Calculated properties

dichromium boride (010) surface (No. 70), slab thickness = 3.6 Å
functional: r²SCAN+rVV10
density of states N(E) averaged over approximately E_F ± 0.2 eV: 0.870 states/eV per atom

PtNiCu3 (Imm2), (110) surface, 8.4 Å film
functional: DFT (r2SCAN)
density of states N(E) averaged over approximately E_F ± 0.2 eV: 0.652 states/eV per atom

Ni₅CuAl₄ (110) surface (No. 123), slab thickness = 4.1 Å
functional: DFT-PBEsol
density of states N(E) averaged over approximately E_F ± 0.2 eV: 0.633 states/eV per atom

CoNiCu₃Al₅ (110) surface (No. 99), slab thickness = 6.2 Å
functional: DFT (LDA)
remark: doubtful
density of states N(E) averaged over approximately E_F ± 0.2 eV: 0.443 states/eV per atom